| compound | space group | case | method | shortest Ir–O bond length, q = -4 [Å] | Δr(Ir) from the lattice site, q = -4 [Å] |
|---|---|---|---|---|---|
| YAG (YAG) | Ia-3d, No. 230 | Ir-for-Al substitution, at the 16a Wyckoff position with 6 O nearest neighbours, average distance 1.92 Å | HSE06 | 2.01 | 1.20 |